monoclinic Ta2Nb3Ru5 (P2/m), neutral vacant tantalum site (Va_{Ta}), simulation box of 30 atoms; DFT (PBEsol); mean density of states in a window of roughly ±0.4 eV centred on EF: 0.739 states/eV per atom
rhombohedral HgZn3S3Se (R3m), (11-20) facet, 7.8 Å thick layer; HISS; theoretical Eg: 3.05 eV
hexagonal Y3PtAl3Ge2 (P-62m); DFT (PBEsol); bulk modulus B: 100 GPa
YSc2InN4 (C2/m), Zr substituting for Y, 1 in 4; DFT (r2SCAN); unit-cell edge length a: 10.33 Å; cell length b: 4.631 Å; c lattice constant: 9.254 Å; average bond length at the dopant site (6 nearest neighbors): 2.252 Å; relative change in mean atomic volume: -1.466 %
tetragonal Sr2Pd5P2 (P4/mmm), neutral vacant strontium site (Va_{Sr}) (12-fold site), simulation box of 36 atoms; BEEF-vdW; mean density of states in a window of roughly ±0.4 eV centred on EF: 0.461 states/eV per atom
monoclinic RuIr3Co (C2/m), (001) facet, 10.1 Å thick layer; DFT (PBEsol); mean density of states in a window of roughly ±0.2 eV centred on EF: 1.213 states/eV per atom; spin polarisation near the Fermi level: -0.54 %; maximum atom-resolved spin moment: 1.340 μB
Y2Cu2O5 (C2/m), (010) surface, 5.8 Å film; PET-OMat-S (machine-learned potential); specific surface energy: 1.07 J m⁻²
trigonal NaLiSiH6 (P312); DFT (PBEsol); theoretical widest gap in the density of states around EF: 2.110 eV; theoretical energy separation between the highest filled and lowest empty states: 2.110 eV